MnMoHf [Imma, #74] / r2SCAN meta-GGA / volume expansion upon N insertion 11.0 % / mean binding energy of nitrogen atoms in the host's interstices 1.73 eV / nitrogen uptake in atoms per formula unit 1 / energy above competing phases after full N insertion 449 meV/atom / unsigned volume change on nitrogen uptake, per atom taken up 5.44 Å3